Calculated properties

We ran PBEsol on the (100) surface of ReGa3 (P42/mnm) (9.7 Å film) and found that its density of electronic states g(E) within roughly 0.2 eV on either side of the Fermi level is 0.487 states/eV per atom.
When a slab cut parallel to the (110) plane of Zr-Ti-Co-Pd compound ZrTiCoPd (about 8 Å thick (on the ordered crystal's own axes), with Ir for the outermost Co) is calculated with SCAN+rVV10, the density of electronic states g(E) within roughly 0.2 eV on either side of the Fermi level is 0.749 states/eV per atom.
When the (0 1 0) facet of monoclinic ordered Zr₀.₅Ti₀.₅MoC₂ (C2/m, monoclinic) (7.7 Å film) is calculated with PBEsol, the density of electronic states g(E) within roughly 0.2 eV on either side of the Fermi level is 0.544 states/eV per atom.
We ran r2SCAN on the (1 0 1) facet of tetragonal niobium molybdenum nitride (NbMoN) (P4/nmm, tetragonal) (11.4 Å film) and found that its density of electronic states g(E) within roughly 0.2 eV on either side of the Fermi level is 0.481 states/eV per atom.
When the (101̄0) facet of trigonal lanthanum scandium platinum germanide (LaScPt₂Ge₂) (P3̄m1, trigonal) (3.8 Å film) is calculated with PBEsol, the density of electronic states g(E) within roughly 0.2 eV on either side of the Fermi level is 1.204 states/eV per atom.
We ran LDA on CoNi2Zn (R-3m) and found that its density of electronic states g(E) within roughly 0.2 eV on either side of the Fermi level is 1.077 states/eV per atom, its mean magnitude of the group velocity on the Fermi surface is 2.921 10⁵ m/s, its spin polarization P close to the Fermi level is -54.79 % and its highest spin magnetic moment among all atomic sites is 1.517 Bohr magnetons.
When a (001) film of Sc2TaNbGe2 (about 15 Å thick, with Zr for the outermost Sc) is calculated with HISS, the density of electronic states g(E) within roughly 0.2 eV on either side of the Fermi level is 0.799 states/eV per atom.
When U2Ir2In (P4/mbm) is calculated with PBEsol, the density of electronic states g(E) within roughly 0.2 eV on either side of the Fermi level is 1.956 states/eV per atom, the spin polarization P close to the Fermi level is 40.19 % and the highest spin magnetic moment among all atomic sites is 0.445 Bohr magnetons.
When the (1 0 0) facet of tetragonal Pd-Au compound Pd₄Au₅ (I4/mmm, tetragonal) (8.5 Å film) is calculated with r2SCAN, the density of electronic states g(E) within roughly 0.2 eV on either side of the Fermi level is 0.750 states/eV per atom.
When the (1 0 0) facet of monoclinic V-Pd compound V₅Pd (C2/m, monoclinic) (8.9 Å film) is calculated with r2SCAN, the density of electronic states g(E) within roughly 0.2 eV on either side of the Fermi level is 0.973 states/eV per atom.
We ran HISS on the (110) surface of NbMo2 (I4/mmm) (9.0 Å film) (remark: doubtful) and found that its density of electronic states g(E) within roughly 0.2 eV on either side of the Fermi level is 0.601 states/eV per atom.
When the (0001) facet of hexagonal Pd-In compound Pd₃In (P6₃/mmc, hexagonal) (6.8 Å film) is calculated with HISS (remark: doubtful), the density of electronic states g(E) within roughly 0.2 eV on either side of the Fermi level is 0.229 states/eV per atom.
We ran r2SCAN on a (110) film of Ni2AgSi (about 8 Å thick (on the ordered crystal's own axes), with Au for the outermost Ag) and found that its density of electronic states g(E) within roughly 0.2 eV on either side of the Fermi level is 0.464 states/eV per atom.
When the (0 0 1) facet of orthorhombic niobium iridium boride (NbIrB₃) (Cmcm, orthorhombic) (4.7 Å film) is calculated with r2SCAN, the density of electronic states g(E) within roughly 0.2 eV on either side of the Fermi level is 0.503 states/eV per atom.
We ran r²SCAN+rVV10 on the (11-20) surface of Hf2PSe (R3m) (5.4 Å film) and found that its density of electronic states g(E) within roughly 0.2 eV on either side of the Fermi level is 0.436 states/eV per atom.
We ran r2SCAN on rhombohedral Sr-Pd-Ga compound SrPdGa₂ (R3̄m, rhombohedral) and found that its density of electronic states g(E) within roughly 0.2 eV on either side of the Fermi level is 0.752 states/eV per atom and its mean magnitude of the group velocity on the Fermi surface is 4.799 10⁵ m/s.
When a slab cut parallel to the (010) plane of manganese chromium tantalum oxide (MnCr₂TaO₈) (about 10 Å thick (on the ordered crystal's own axes), with S for the outermost O) is calculated with HSE06 (remark: doubtful: the cells may differ in a second way, such as a distortion that only some of them made, so their differences needn't come from the stated change), the density of electronic states g(E) within roughly 0.2 eV on either side of the Fermi level is 0.132 states/eV per atom, the spin polarization P close to the Fermi level is -94.46 % and the highest spin magnetic moment among all atomic sites is 3.616 Bohr magnetons.
When the (0 0 1) facet of tetragonal V-Mo compound VMo₂ (I4/mmm, tetragonal) (13.8 Å film) is calculated with HISS, the density of electronic states g(E) within roughly 0.2 eV on either side of the Fermi level is 0.824 states/eV per atom.
When monoclinic iron gold antimonide (FeAuSb₄) (P2/m, monoclinic) is calculated with r2SCAN, the density of electronic states g(E) within roughly 0.2 eV on either side of the Fermi level is 0.433 states/eV per atom.
When the (0 0 1) facet of monoclinic La-Pt-Cu compound La₃Pt₂Cu₄ (C2/m, monoclinic) (8.0 Å film) is calculated with WC, the density of electronic states g(E) within roughly 0.2 eV on either side of the Fermi level is 0.725 states/eV per atom.
We ran r2SCAN on the (1 0 0) facet of monoclinic vanadium oxide (V₂O₃) (C2/m, monoclinic) (14.9 Å film) and found that its density of electronic states g(E) within roughly 0.2 eV on either side of the Fermi level is 0.512 states/eV per atom.
When the (1 1 0) facet of tetragonal Au-Sn compound AuSn₄ (I4₁/a, tetragonal) (4.4 Å film) is calculated with BEEF-vdW (remark: doubtful), the density of electronic states g(E) within roughly 0.2 eV on either side of the Fermi level is 0.313 states/eV per atom.
We ran PBEsol on the (110) surface of Sc5RuAu4 (P4/mmm) (9.3 Å film) and found that its density of electronic states g(E) within roughly 0.2 eV on either side of the Fermi level is 0.785 states/eV per atom.
We ran HSE06 on monoclinic yttrium carbide (YC) (C2/m, monoclinic) and found that its density of electronic states g(E) within roughly 0.2 eV on either side of the Fermi level is 0.496 states/eV per atom.
We ran optPBE-vdW on the (112̄0) facet of hexagonal Ba-Pt-Zn compound BaPtZn (P6₃/mmc, hexagonal) (8.8 Å film) and found that its density of electronic states g(E) within roughly 0.2 eV on either side of the Fermi level is 0.430 states/eV per atom.
When the (1 0 0) facet of orthorhombic Co-Pt-Ni compound Co₂PtNi₄ (Imm2, orthorhombic) (6.3 Å film) is calculated with PBEsol, the density of electronic states g(E) within roughly 0.2 eV on either side of the Fermi level is 1.314 states/eV per atom, the spin polarization P close to the Fermi level is -71.96 % and the highest spin magnetic moment among all atomic sites is 2.020 Bohr magnetons.
When monoclinic MnGeSe₄ (P2/m, monoclinic) is calculated with TASK, the density of electronic states g(E) within roughly 0.2 eV on either side of the Fermi level is 0.197 states/eV per atom, the spin polarization P close to the Fermi level is 55.18 % and the highest spin magnetic moment among all atomic sites is 3.618 Bohr magnetons.
We ran r2SCAN on the (112̄0) facet of trigonal strontium lanthanum platinum phosphide (SrLaPt₂P₂) (P3̄m1, trigonal) (4.1 Å film) (remark: doubtful) and found that its density of electronic states g(E) within roughly 0.2 eV on either side of the Fermi level is 0.400 states/eV per atom.
When the (10-10) surface of Y6MnSn2 (P-62m) (7.0 Å film) is calculated with optB88-vdW, the density of electronic states g(E) within roughly 0.2 eV on either side of the Fermi level is 0.859 states/eV per atom, the spin polarization P close to the Fermi level is -21.74 % and the highest spin magnetic moment among all atomic sites is 2.781 Bohr magnetons.
We ran r2SCAN on the (112̄0) facet of rhombohedral Pt-Ag compound PtAg₃ (R3̄m, rhombohedral) (5.6 Å film) and found that its density of electronic states g(E) within roughly 0.2 eV on either side of the Fermi level is 0.394 states/eV per atom.
We ran r2SCAN on the (1 1 0) facet of tetragonal Ti-Ni-Zn compound Ti₄NiZn (P4/mmm, tetragonal) (4.2 Å film) and found that its density of electronic states g(E) within roughly 0.2 eV on either side of the Fermi level is 1.253 states/eV per atom.
We ran HISS on a slab cut parallel to the (001) plane of iridium nickel germanide (Ir₂NiGe₄) (about 11 Å thick (on the ordered crystal's own axes), with Pt for the outermost Ir) and found that its density of electronic states g(E) within roughly 0.2 eV on either side of the Fermi level is 0.283 states/eV per atom.